Simulation summary

1. Mg replacing In, plus added H, near the interface of an amorphous HfO2 layer on amorphous In2O3, 3.0 Å into the amorphous In2O3 from interface 1: HISS (remark: one site in one model; a metastable level in HSE06; the glass itself may hold the carrier; its depth differs with its charge; the same calculation in HSE06 missed its lab check) E(+2/+1) − EV, with EV of amorphous In2O3 2.38 eV